With rev-vdW-DF2, we obtain for CH3CHCH* → CH3CCH* + H* on the Mo/Si-terminated (110) surface of tetragonal MoSi2 a C-H separation at the saddle point for the dissociating bond of 1.55 angstrom, a ν_imag of the transition state (magnitude, slab frozen) of 607 cm-1, a net atomic Bader charges summed over the adsorbate in the transition state of -1.63 e and a ΔZPE‡ (forward) of -0.14 eV.

Calculations on a Cl atom (in Cl3Zr; bonded to Zr) of reacted ZrCl4 (split into Cl3Zr (on Hf and O) and Cl (on Hf)) on hydroxylated m-HfO2(-111) with terminal and bridging OH coverages of 2.3 and 2.3 nm⁻² (areal coverage of 0.76 per square nanometer) with HSE06 ΔSCF on r²SCAN+rVV10 geometries (remark: not checked against measurements; other products may be lower) yield a ΔE_B(Cl 2p3/2) relative to Zr-bonded Cl in ZrCl4 gas of -2.69 eV.

With ωB97M-V//ωB97X-D3(BJ), we obtain for the gas-phase ion-pair process e⁻ + Co(PF3)3 → Co(PF3)2⁺ + PF3⁻ + e⁻ (remark: not checked against measurements) a thermochemical threshold at 0 K of 8.28 eV.

With rev-vdW-DF2//r²SCAN+rVV10, we obtain for the reaction Rh(HCOO)* → Rh(HCOO)(g) at the added Rh atom (originally bonded to 3 Rh) on Rh(111) with an adatom (1.55 nm^2 surface supercell) (remark: not checked against measurements; its electronic state is in doubt; r2SCAN+rVV10's magnetism here may be an artefact) an energy cost of releasing the etch product from the surface into the gas phase of 4.55 eV.

Calculations on NH2 on Ru(0001) at an initial Cp coverage of 1.9 nm⁻² (cell cross-section 1.59 nm^2) with rev-vdW-DF2 yield a q_ads (Bader) of -0.38 e, a work function change upon adsorption, ΔΦ of -0.15 eV and a maximum harmonic vibrational wavenumber of the adsorbate of 3386 cm-1.

With DD-PBE0 on HSE06 geometries, we obtain for As incorporated on the O sublattice (AsO) in zincite (ZnO) (charge 0, spin 1/2, about Cs symmetry, nucleus: O with 4 Zn at 1.97 to 1.98 Å, 3.21 Å from the atom with the most spin) a ¹⁷O hyperfine coupling (A_xx + A_yy + A_zz)/3 of -28.6 MHz, an anisotropic ¹⁷O hyperfine coupling constant b (A∥ = a + 2b) of -9.50 MHz, a ¹⁷O C_Q of -0.98 MHz and an atomic spin population (Voronoi partitioning) of 0.062 electrons.

With HSE06, we obtain for interstitial H in amorphous In-Ga-Zn-O with an In:Ga:Zn atomic ratio of 1:2:1 (site average) (remark: a learned potential made the glass; not checked against measurements; the RPA puts such levels lower in energy) a conduction band minimum minus the (+1/-1) transition level (hydride centers only at charge -1) of -0.66 eV.

With r²SCAN+rVV10 with PBEsol's Born charges and ε∞, we obtain for Ruddlesden-Popper Sr3Ti2O7 with 1 Al for Ti and 1 Nb for Ti in 2 formula units (lowest arrangement found, stress-free, space group Amm2, the ideal Ruddlesden-Popper cell's axes a ≤ b, single domain at 0 K and fixed strain) (remark: this method missed its lab check) a Tr(ε_static)/3 of 44.6, an ε_a(0) of 56.6, a zero-frequency dielectric constant for E ∥ b of 56.6 and an ε_c(0) of 20.4.

With ωB97M-V/SMD//B3LYP-D4, we obtain for the aqueous cleavage of the Si-Ge bond of SiH2(OH)-Ge(GeH3)3 (a cluster model of SiGe) by HF2⁻ (3 further explicit waters, etchant at 1 mol/L, associative path) (remark: this method missed its lab check; the vibrations don't confirm a saddle) an electronic energy of the silicon–germanium bond cleavage transition state (TS2) referenced to the infinitely separated reactants of -39.2 kJ/mol.

Calculations on Ta incorporated on the Ti sublattice (TaTi) in TiSi2 (Fddd, No. 70) (cell axes in order of increasing length a, b, c) with RPBE (remark: not checked against measurements) yield a ΔE_f relative to the most stable Ta site (Ti-rich limit set by E_f = 0 for a native defect) of 0.00 eV, a ΔE_f relative to the most stable Ta site (Si-rich limit set by E_f = 0 for a native defect) of 0.00 eV and an E_f − E_f,min for Ta sites at mid-range chemical potentials of 0.00 eV.

With r²SCAN+rVV10, we obtain for the etch step (*O)3Ti(OH) + HF(g) → (*O)3TiF + H2O(g) (HF replacing OH; Ti in place of the reacting Si atom) on α-cristobalite SiO2(101) with 4.9 single silanols per nm² (1.63 nm² cell) (remark: the saddle covers only a later part of the step) a Ti-F distance at the transition state (a bond that the reaction forms) of 1.79 Å, a O-H distance at the transition state (a bond that the reaction forms) of 0.96 Å, a scissile F–H bond length in the transition structure of 1.90 angstrom and a scissile Ti–O bond length in the transition structure of 3.03 angstrom.

Calculations on the ligand transfer O* + SF4 → O-SF3* + F*, which hands F to a top Mo atom (originally bonded to 6 O) on bare α-MoO3(010) (1.29 nm² cell) with transition-state theory on HSE06-D3(BJ)//r²SCAN+rVV10 (remark: not checked against measurements; a lower path may exist; the slab may be too thin) yield a log10 of the rate per vacant site in s⁻¹ for barrier crossing from the gas phase, 1 Torr and 150 °C of -8.7, a log10 of the rate per vacant site in s⁻¹ for barrier crossing from the gas phase, 1 Torr and 250 °C of -6.9, a log10 of the rate per vacant site in s⁻¹ for barrier crossing from the gas phase, 1 Torr and 350 °C of -5.7, a log10 of the first-order rate constant in s⁻¹ for reaction of the adsorbed reactant at 150 °C of 0.1, a log10 of the first-order rate constant in s⁻¹ for reaction of the adsorbed reactant at 250 °C of 2.2 and a log10 of the first-order rate constant in s⁻¹ for reaction of the adsorbed reactant at 350 °C of 3.7.

With r²SCAN-D4//rev-vdW-DF2, we obtain for solid-state Sc(C5H5)3 (molecular crystal, space group P212121, 4 formula units per primitive cell, hypothetical packing copied from the Yb analogue) (remark: the same calculation in rev-vdW-DF2 missed its lab check on differences between like compounds) a static sublimation energy without vibrational contributions of 106.9 kJ/mol, a Δ_subH at 298 K of 101.5 kJ/mol and a D4 dispersion contribution to the static sublimation energy of 63.2 kJ/mol.

Calculations on the F-vacancy pair (F_i–V_Ga) in wurtzite GaN (P6_3mc, No. 186) (Cs-symmetric defect, net charge -2) with HSE06 at r²SCAN's lattice yield a F–N bond length at the defect of 1.427 angstrom.

Calculations on the elementary step CH3C(CH)O* + * → CH3C(C)O* + H* on Co(0001) with RPBE//rev-vdW-DF2 (remark: not checked against measurements) yield a ΔE of reaction with adsorbates at infinite separation of 0.12 eV.

With r²SCAN+rVV10, we obtain for the reaction SiMe3(NEt2) → C7H18NSi* + H* (by C-H scission; SiMe3(NEt2) = (diethylamino)trimethylsilane) on bare (110) face of molybdenum (simulation cell cross-section 1.12 nm²) (remark: not checked against measurements) a ΔE_r for forming the adsorbed products from the non-interacting reactants of -1.85 eV.

Calculations on NH3 adsorbed on hydroxylated monoclinic ZrO2(-111), with 2.3 terminal OH, 2.3 bridging OH and 2.3 H2O per nm² (intact molecule, surface coverage 0.75 nm^-2) with ωB97M-V//r²SCAN+rVV10 (remark: not checked against measurements) yield an E_slab+ads − E_slab − E_ads,free of -1.16 eV.

With HSE06, we obtain for Cl_i defect in amorphous In-Zn oxide, cation ratio In:Zn = 1:1 (mean over sites, Fermi level at the conduction band minimum, against ½Cl2) (remark: a learned potential made the glass; not checked against measurements) an energy required to form the defect in charge state -1 of -0.34 eV.

With r²SCAN+rVV10, we obtain for the reaction SbH3(g) → SbH2* + H* (dissociative adsorption) at two bonded surface atoms (bare Ge and bare Ge) on otherwise H-passivated Ge(110) surface (periodic surface cell, 1.36 nm²) a zero-point vibrational energy (ZPVE) correction to the barrier height, measured from the adsorbed state of -0.08 eV, a zero-point correction to E_TS, with the separated reactants as the zero of energy of -0.02 eV, a change in the pre-reaction adsorption energy on including ZPE of 0.05 eV and a ΔE_ZPE of the product state, referenced to the separated reactants of 0.07 eV.

Calculations on the coherent twin boundary with (111) as the twin plane in CdTe (F-43m, No. 216) (rotation twin, 2% biaxial tensile strain in the plane, repeat distance 34 Å) with r2SCAN (remark: not checked against measurements; a shift away from the gap comes only from the repetition) yield a computed bandgap narrowing of -0.011 eV, a valence band edge shift with respect to the perfect crystal of -0.005 eV and a conduction band offset relative to the perfect crystal (positive upward) of 0.007 eV.

With LC-ωPBE-D3(BJ)/SMD//B3LYP-D4, we obtain for In-P bond oxidation in an aqueous medium with H2O2 as the oxidizing agent (InP represented by an In(OH)2(H2O)-PH2 cluster) (3 additional explicit water molecules, 1 M etchant, stepwise oxidation) (remark: this method missed its lab check; includes the metal's uptake of water; the metal may hold too few waters) a free energy ΔG at 25 °C of transition state 4 (formation of the In-O bond) relative to the free reactants of -315.6 kJ/mol, a Gibbs energy of the fourth intermediate relative to the separated reactants (with the bond whole and a new group other than water on the metal after the oxidant has split, 25 °C) of -340.2 kJ/mol, a Gibbs free energy of the fifth transition state (2 H transfers) relative to the separated reactants at 25 °C of -305.3 kJ/mol, a Gibbs energy of the fifth intermediate relative to the separated reactants (with the bond whole and a new group other than water on the metal after the oxidant has split, 25 °C) of -313.0 kJ/mol, a relative free energy of TS6 (In-P scission, 25 °C, isolated reactants = 0) of -280.7 kJ/mol and a ΔG of the product complex vs. separated reactants (25 °C) of -333.0 kJ/mol.

Calculations on the oxygen vacancy near the interface between nitrided SiO2 and the polar faces of 4H-SiC (interface 2: nitrided SiO2/4H-SiC(000-1), C face, depth into amorphous SiO2: 5.4 Å, site coordination: 2 Si) with HSE06 (remark: one site in one model; this method missed its lab check) yield an isotropic 29Si hyperfine splitting constant of the atom bearing the most spin density, in the +1 charge state of -1126.3 MHz.

With HSE06 ΔSCF, we obtain for a Zn atom (bonded to 1 H at 1.68 Å and 3 O at 1.92 to 2.06 Å; bonded to the added H; 0.3 Å into the amorphous InGa3Zn2O8 from the interface) at an O vacancy with added 2 H (charge +2; 0.9 Å into the amorphous InGa3Zn2O8 from the interface) in a stack of a-Al2O3 on a-InGa3Zn2O8 (remark: atoms' shifts narrowly missed their lab check; one small model of the interface; includes a wider rearrangement of the stack) a zinc 2p binding energy minus its average over the interior of the amorphous InGa3Zn2O8 lacking the defect of 1.43 eV.

With LAK on r²SCAN geometries, we obtain for an O atom (bonded to 3 In and 1 Ga; 2.64 Å from the defect) at an O vacancy (charge +2; the missing O was bonded to 1 In and 2 Ga; nearest metals Ga at 2.1 Å, In at 2.3 Å, Ga at 2.8 Å, In at 3.4 Å and Ga at 3.4 Å) in amorphous In-Ga-O with In:Ga = 3:1 (remark: such values missed their lab check; a learned potential made the glass; includes a lasting rearrangement of the glass) a ¹⁷O quadrupole coupling C_Q (eQV_zz/h) of 2.71 MHz.